Task: estimate the MACE-MPA-0 (machine-learned potential) result for NiAg2CuIn2 [P3m1, trigonal] (-3% biaxial strain in the (0001) plane).
Answer: volume 16.6 Å³/atom

Task: estimate the PBEsol result for AgCu4 [P42/m, tetragonal].
Answer: formation energy 0.07 eV/atom

Task: estimate the MACE-MPA-0 (machine-learned potential) result for Cu2HfSSe2 [C2/m, monoclinic] (-1.2% uniaxial strain along [010]).
Answer: energy relative to the unstrained cell 0.793 meV/atom and uniaxial stress, positive in tension -1.021 GPa

Q: What does PET-OMat-S (machine-learned potential) give for RuSi [Fm-3m, cubic]?
A: The energy relative to the P4/nmm structure is 518.1 meV/atom.

Q: What does AM05 give for Nb2As2P [Cm, monoclinic] (remark: doubtful: it includes the strain energy of another functional's geometry)?
A: The formation energy is -0.56 eV/atom.

Task: estimate the PBEsol result for MnTa2Se4 [C2/m].
Answer: density of states within about 0.2 eV of the Fermi level 0.465 states/eV per atom, spin polarisation near the Fermi level 5.38 % and largest spin moment on one atom 3.912 μB

Q: What does PBEsol give for BaSr3O3 [Imm2, orthorhombic] (-0.5% biaxial strain in the (001) plane) (remark: doubtful: the gap is so narrow that the bands may be inverted)?
A: The hole mass (harmonic mean over directions) is 0.469 m_e.

Task: estimate the LDA result for C26H26Br2N2S3 [P-1, triclinic].
Answer: calculated smallest direct gap 0.959 eV

Q: What does LDA give for Ba2SnIn [Cm] (-4.5% uniaxial strain along [100])?
A: The density of states within about 0.2 eV of the Fermi level is 0.705 states/eV per atom and the mean Fermi velocity is 3.489 10⁵ m/s.

Q: What does HSE12s give for FeCoMn [Pnma] (+2% uniaxial strain along [010], other dimensions held)?
A: The density of states within about 0.4 eV of the Fermi level is 0.613 states/eV per atom, the energy relative to the unstrained cell is 3.586 meV/atom and the uniaxial stress, positive in tension is 5.518 GPa.

Task: estimate the WC result for HfWNbC3 [P3m1, trigonal] (remark: doubtful: it includes the strain energy of another functional's geometry).
Answer: formation energy -0.53 eV/atom

Q: What does PBEsol give for Y2S2Te [I4/mmm]?
A: The formation energy is -1.64 eV/atom.

Task: estimate the PET-OMat-S (machine-learned potential) result for Pd3Pt3Ge8 [P2/m, monoclinic] (P2/m order with 0% unlike pairs).
Answer: formation energy -0.34 eV/atom

Q: What does ωB97X give for C28H26N4S4 [P-1] (at 1.5 GPa)?
A: The calculated band gap is 4.53 eV.

Task: estimate the PBEsol result for RuAl3Co2 [P3m1].
Answer: volume 13.3 Å³/atom

Measurements on Ni (Fm-3m) find a bulk modulus of 177.3 GPa (293 K, unmagnetised, soft).
Task: estimate the PET-OMat-S (machine-learned potential) result for face-centered cubic Ni.
Answer: bulk modulus 207 GPa